Within BEEF-vdW on rescaled rev-vdW-DF2 geometries, subsurface interstitial F under the Si-terminated NiSi2(111) surface (2.0 F atoms/nm², most stable site up to 2.58 Å deep) (remark: the same calculation in rev-vdW-DF2 missed its lab check on pure metals) is found to have an absorption energy of fluorine with respect to gaseous HF minus half a molecule of H2 (negative values are exothermic) of 2.15 eV and a relative energy vs. surface F of 3.67 eV.

the 180° domain wall on (100) in polar orthorhombic (Pca21) HfO2 (with the tetragonal pattern reversed and the polar layers in register, strained across the polar axis by +1.5% along a and 0% along b) was studied in LDA on r2SCAN+rVV10 geometries (remark: not checked against measurements), where its wall energy equals 277.1 mJ/m² and its barrier for the whole domain wall to move one step, with oxygen crossing the cation plane equals 36.7 mJ/m².

H adlayer on the Ni(111) surface (0.85 nm² cell) was studied in r2SCAN+rVV10//rev-vdW-DF2 (remark: not checked against measurements), where its average formation energy per adsorbate at a coverage of 16.5 nm⁻², relative to gas-phase H2 equals -0.63 eV, its average formation energy per adsorbate at a coverage of 18.9 nm⁻², relative to gas-phase H2 equals -0.63 eV and its average formation energy per adsorbate at a coverage of 23.6 nm⁻², relative to gas-phase H2 equals -0.48 eV.

Within transition-state theory on r2SCAN+rVV10, the reaction [C2H2O2]H* + RuO4 → [C2H2O2]ORuO2(OH)* at a full inhibitor layer of acetic acid (bound by AcOH → C2H3O2* + ½ H2; 7.6 per nm²) on bare Ru(0001) (1.57 nm² cell, gas at 10 Pa) (remark: not checked against measurements; each molecule is taken to wait as the bound ion; from a constrained structure, not a true saddle; with estimated vibrations) is found to have a log kb (base 10, backward reaction, s⁻¹) at 250 °C of -0.2.

the protonolysis reaction Ti(CH3)Cl3(g) + HCl(g) → TiCl4(g) + CH4(g) was studied in ωB97M-V//ωB97X-D3(BJ), where its Eckart transmission coefficient for the highest-energy transition state at 100 °C equals 1.3, its Eckart transmission coefficient for the highest-energy transition state at 200 °C equals 1.2, its Eckart transmission coefficient for the highest-energy transition state at 300 °C equals 1.1 and its Eckart transmission coefficient for the highest-energy transition state at 400 °C equals 1.1.

Within hybrid DFT (HSE06), substitutional N at the O site in a-InGaZnO with In:Ga:Zn = 5:1:6 (at an O site originally bonded to In at 1.99 Å, In at 2.19 Å, In at 2.20 Å, In at 2.24 Å) (remark: a learned potential made the glass; not checked against measurements, and a related check on crystals missed; a single hole may be bound too weakly; one site in one model) is found to have an effective U of the defect of -0.88 eV.

Within transition-state theory with Eckart tunneling on ωB97M-V//ωB97X-D3(BJ), the gas-phase reaction Si(CH3)3(OCH3) + SiH(OSiH3)3 → Si(CH3)3(Si(OSiH3)3) + CH3OH (second reactant: a molecular model of a hydride; surface modeled: silica) (remark: not checked against measurements) is found to have a log10 of the high-pressure-limit rate constant (cm³ molecule⁻¹ s⁻¹) at 100 °C of -53.8, a log10 of the high-pressure-limit rate constant (cm³ molecule⁻¹ s⁻¹) at 200 °C of -45.7, a log10 of the high-pressure-limit rate constant (cm³ molecule⁻¹ s⁻¹) at 300 °C of -40.4 and a log10 of the high-pressure-limit rate constant (cm³ molecule⁻¹ s⁻¹) at 400 °C of -36.7.

The reaction Mo(CO)6 → Mo(CO)5* + CO* at a full inhibitor layer of butylamine (bound by BuNH2 → C4H10N* + ½ H2; 5.9 per nm²) on bare Mo(110) surface (1.54 nm² cell) was studied in optB88-vdW//r2SCAN+rVV10 (remark: not checked against measurements; the inhibitors move aside, over an unknown barrier; the top may be a constrained point on the way into the layer), where its transition-state level, with the zero of energy at the separated reactants equals 3.30 eV and its change in transition-state energy on inhibition, inhibited minus uninhibited, most favourable site on each surface equals 7.62 eV.

Within DFT (r2SCAN), an O atom (bonded to 2 In and 1 Ga; 2.52 Å from the defect) at an O vacancy holding two H (charge 0; as two H on metals; the missing O was bonded to 2 In and 2 Ga; nearest metals Ga at 1.8 Å, In at 2.1 Å, Ga at 2.4 Å, In at 2.5 Å and In at 3.6 Å) in amorphous InGaZnO4 (cooled at 270 K/ps) (remark: not checked against measurements; a learned potential made the glass; with the core hole its sign may differ) is found to have an O 1s binding energy shift without final-state effects, relative to the O average in the defect-free film of 0.11 eV and a ΔEB(O 1s, initial state) with respect to the same site in the defect-free cell of -0.37 eV.

Within HSE06 (partly with r2SCAN force constants) + T-matrix and Boltzmann transport, Sn incorporated on the C sublattice (Sn(C)) in 3C-carborundum (neutral, 1e20 defects/cm³) (remark: the same calculation in r2SCAN missed its lab check; may not be converged in the phonon mesh) is found to have a decrease in the lattice contribution to the thermal conductivity at 300 K of 66 % and an additional thermal resistivity at 300 K of 3.6 m K/kW.

Interstitial Cl in rutile MgF2 [P42/mnm] was studied in DD-RSH-CAM (remark: the guest may have taken a host atom's site), where its r_min(Cl–F), charge state q = +3 equals 1.55 Å and its r_min(Cl–F), charge state q = +2 equals 1.71 Å.

Within optB88-vdW//rev-vdW-DF2, SiHBr3/MoSi2(10-11) (hexagonal phase, Si termination) (remark: the same calculation in rev-vdW-DF2 missed its lab check) is found to have an adsorption energy, with more negative values meaning stronger binding of -0.63 eV and a formation energy E_f with respect to gaseous HBr, SiH4 and H2 of -3.00 eV.

Within r2SCAN+rVV10//rev-vdW-DF2, the formation of Al(N(CH3)2)(Cp)* and N(CH3)2* from Al(N(CH3)2)2(Cp)* on NiAl(110) terminated by both Al and Ni atoms (remark: this method puts whole depositions too far uphill) is found to have a ΔE of reaction with adsorbates at infinite separation of 0.19 eV.

Within optB88-vdW//rev-vdW-DF2, cyclopentadienyl on NiSi(111) with mixed Ni–Si termination (1.54 nm² cell) (remark: not checked against measurements) is found to have a ΔEf per adsorbate at 0.6 nm^-2 vs. CH4(g) and H2(g), mean of 4.28 eV, a ΔEf per adsorbate at 1.3 nm^-2 vs. CH4(g) and H2(g), mean of 4.32 eV, a ΔEf per adsorbate at 1.9 nm^-2 vs. CH4(g) and H2(g), mean of 4.35 eV and a ΔEf per adsorbate at 2.6 nm^-2 vs. CH4(g) and H2(g), mean of 4.37 eV.

Within rev-vdW-DF2, solid Zr(C7H7)(C5H4Me) (C7H7 has SMILES C1=CC=C[CH-]C=C1) (molecular crystal, space group P21/c, 4 formula units per primitive cell) is found to have a ρ_calc of 1.650 g/cc, a lattice repeat distance along the unique axis of 8.216 Å and a Γ-point frequency of the lowest optical branch of 24 cm^-1.

Within LDA on r2SCAN+rVV10 geometries, a freestanding (111)-oriented cubic Fm-3m ZrO2 thin film with a thickness of 5 cation layers (with 4 H2O taken up on each face per 45 Å² cell) (remark: the same calculation in r2SCAN+rVV10 missed its lab check; the film left that phase as it relaxed, and what it became depends on the search; the bare film was held to its symmetry) is found to have a total-energy change on adsorption per H2O added to the pristine slab (negative if stabilizing) of -1.445 eV.

3C-SiC (F-43m) with P on 3.7% of the C sites (1.8×10²¹ cm⁻³) (periodic array of neutral dopants, at the undoped r2SCAN lattice, no spin-orbit coupling) was studied in DFT (r2SCAN) (remark: not checked against measurements), where its number of conduction-band electrons per donor equals 1.

the hydrolysis of the Si–H bond of SiF3-H in water (3 further explicit waters, in pure water, associative path) was studied in r2SCAN-D4/SMD//B3LYP-D4 (remark: this method missed its lab check), where its G_rel of the reactant complex (RC) at 25 °C, with the infinitely separated reactants set to zero equals 22.7 kJ/mol, its Gibbs free energy of the first intermediate (adduct) relative to the separated reactants at 25 °C equals 1.2 kJ/mol, its Gibbs free energy of the second intermediate (adduct) relative to the separated reactants at 25 °C equals 2.1 kJ/mol, its Gibbs energy of the third transition state relative to the separated reactants (Si-H breaks and 2 H transfers, 25 °C) equals 40.9 kJ/mol and its G(product complex) − G(separated reactants) at 25 °C equals -81.8 kJ/mol.

the reaction OH* → H* + O* on Si-terminated NbSi2(10-12) was studied in rev-vdW-DF2 (remark: not checked against measurements; the surface itself rearranges), where its ΔE of reaction with adsorbates at infinite separation equals -0.65 eV.

gas-phase dissociative attachment (e + InCl2(OSiH3) → SiH3O + InCl2⁻) was studied in B2GP-PLYP-D3(BJ)//ωB97X-D3(BJ) (remark: not checked against measurements), where its thermochemical onset at 0 K equals 0.38 eV.

Within LAK on r2SCAN geometries, a Ga atom (neighbours O at 1.82, 1.84 and 1.96 Å; H at 1.59 Å; nearest metal In at 3.20 Å; 1.59 Å from the defect) at an O vacancy holding two H (charge +2; as one H on metal and a hydroxyl; the missing O was bonded to 2 In and 2 Ga; nearest metals Ga at 1.8 Å, Ga at 2.2 Å, In at 2.4 Å, In at 2.5 Å and Zn at 3.5 Å) in amorphous oxide with a metal composition of In:Ga:Zn = 4:2:3 (remark: such values missed their lab check; a learned potential made the glass) is found to have a C_Q(⁷¹Ga) of 26.4 MHz and a quadrupolar asymmetry of 0.46.

The N–C complex (N(Si)–C(Si)) in elemental silicon (charge -1, C3v symmetry, local vibrational mode: the 2nd highest of 2, 2-fold degenerate) was studied in DFT (r2SCAN), where its harmonic ¹⁴N → ¹⁵N isotope shift for the defect N atom equals -18.0 cm^-1.

The reaction Mg (adatom) + Ga (top layer) → Mg (top layer) + Ga (adatom) (an adatom's exchange into the top layer) on clean GaSb(110) (1.58 nm² cell) was studied in transition-state theory on HSE06-D3(BJ)//r2SCAN+rVV10 (remark: not checked against measurements), where its log10(k/s⁻¹) at 400 °C equals 7.4, its log10(k/s⁻¹) at 550 °C equals 8.4 and its log10(k/s⁻¹) at 700 °C equals 9.1.

Within DFT (r2SCAN), gadolinium-doped Hf0.5Zr0.5O2 in the polar Pca2_1 phase, Gd on 12.5% of cation sites with compensating V_O on 3.12% of O sites ((111) film at -2% biaxial strain, one quasi-random Hf14Zr14Gd4O62 cell) (remark: not checked against measurements) is found to have an average low-frequency dielectric constant at constant strain of 23.3, a clamped out-of-plane dielectric constant of the film (static) of 24.5, a one third of the trace of the optical dielectric tensor of 4.74, a long-axis (a) static dielectric constant, strain-clamped of 20.3, a static relative permittivity εr along the b axis at constant strain of 23.9 and a static dielectric constant parallel to the polarization axis c at constant strain of 25.5.